Computed values

compound	case	functional	spin-up minus spin-down electron count in the atom's Voronoi cell [electrons]
diamond cubic Si	platinum-arsenic pair (Pt_Si–As_Si), charge 0, spin 1/2, about Cs symmetry, nucleus: Si with 4 Si at 2.35 to 2.39 Å, 3.79 Å from the atom with the most spin, mean of 2 alike	DD-PBE0 on HSE06 geometries	0.023
4H-SiC	hydrogen-magnesium pair (H_i–Mg_Si), 4H polytype, charge 0, spin 1/2, on the quasi-cubic site of Si, about C1 symmetry, nucleus: Mg with 1 H at 1.75 Å and 5 C at 2.00 to 2.60 Å, part of the defect, 2.07 Å from the atom with the most spin	r2SCAN on HSE06 geometries	0.046